First-principles data

reduced-density amorphous InGaZnO4 (ρ = 5.24 g cm⁻³), Ga atom (with a share of the trapped electrons; neighbours O at 1.88, 1.91 and 1.93 Å; nearest metal Zn at 2.51 Å; 1.46 Å from the defect) at an O vacancy (charge 0; the missing O was bonded to 1 In, 1 Ga and 1 Zn; nearest metals Ga at 1.5 Å, Zn at 1.7 Å, In at 2.3 Å, Zn at 3.0 Å and Zn at 3.2 Å)
functional: r²SCAN
remark: not checked against measurements; a learned potential made the glass; the structure isn't a minimum in HSE06; with the core hole its sign may differ
initial-state Ga 1s binding energy relative to the average for gallium in the defect-free film: 0.21 eV
initial-state ΔBE(Ga 1s) vs. the same atom without the defect: 0.12 eV